First-principles data

Calculations on YScW10 (C2/m) with PBEsol yield a longitudinal sound velocity vl (polycrystalline) of 4.787 km s⁻¹, a S-wave velocity of the polycrystalline material of 2.522 km s⁻¹ and a Debye characteristic temperature from elastic data of 329.9 K.
With HSE06, we obtain for ZrVCr4 (F-43m) a longitudinal sound velocity vl (polycrystalline) of 6.624 km s⁻¹, a S-wave velocity of the polycrystalline material of 2.963 km s⁻¹ and a Debye characteristic temperature from elastic data of 419.3 K.
With PET-MAD-S 1.6 (machine-learned potential), we obtain for Cu4AlSn (F-43m) a longitudinal sound velocity vl (polycrystalline) of 4.592 km s⁻¹, a S-wave velocity of the polycrystalline material of 2.290 km s⁻¹ and a Debye characteristic temperature from elastic data of 317.9 K.
With PBEsol, we obtain for Ta5Cu (Cmmm) a longitudinal sound velocity vl (polycrystalline) of 4.187 km s⁻¹, a S-wave velocity of the polycrystalline material of 1.937 km s⁻¹ and a Debye characteristic temperature from elastic data of 254.1 K.
With PBEsol, we obtain for B3PAsSb (Imm2) a longitudinal sound velocity vl (polycrystalline) of 7.564 km s⁻¹, a S-wave velocity of the polycrystalline material of 4.789 km s⁻¹ and a Debye characteristic temperature from elastic data of 647.3 K.
Calculations on Rb2K2Au4SeS3 (Imm2) with PBEsol yield a longitudinal sound velocity vl (polycrystalline) of 2.031 km s⁻¹, a S-wave velocity of the polycrystalline material of 1.090 km s⁻¹ and a Debye characteristic temperature from elastic data of 118.2 K.
Calculations on CuAg2C3N3Se2S (Cm) with PBEsol yield a longitudinal sound velocity vl (polycrystalline) of 3.683 km s⁻¹, a S-wave velocity of the polycrystalline material of 1.594 km s⁻¹ and a Debye characteristic temperature from elastic data of 192.9 K.
With PBEsol, we obtain for BaSrCa2S4 (Cmmm) a longitudinal sound velocity vl (polycrystalline) of 5.362 km s⁻¹, a S-wave velocity of the polycrystalline material of 3.124 km s⁻¹ and a Debye characteristic temperature from elastic data of 348.1 K.
Calculations on PtSiGe (Pmn21) with HSE06 yield a longitudinal sound velocity vl (polycrystalline) of 4.976 km s⁻¹, a S-wave velocity of the polycrystalline material of 2.705 km s⁻¹ and a Debye characteristic temperature from elastic data of 352.0 K.
Calculations on YSc2AlO6 (R3) with PBEsol yield a longitudinal sound velocity vl (polycrystalline) of 7.866 km s⁻¹, a S-wave velocity of the polycrystalline material of 4.415 km s⁻¹ and a Debye characteristic temperature from elastic data of 634.4 K.
With PBEsol, we obtain for Al5InSbAs5 (Cm) a longitudinal sound velocity vl (polycrystalline) of 4.969 km s⁻¹, a S-wave velocity of the polycrystalline material of 2.751 km s⁻¹ and a Debye characteristic temperature from elastic data of 310.6 K.
With PBEsol, we obtain for VMo2P3 (R32) a longitudinal sound velocity vl (polycrystalline) of 7.707 km s⁻¹, a S-wave velocity of the polycrystalline material of 4.473 km s⁻¹ and a Debye characteristic temperature from elastic data of 616.6 K.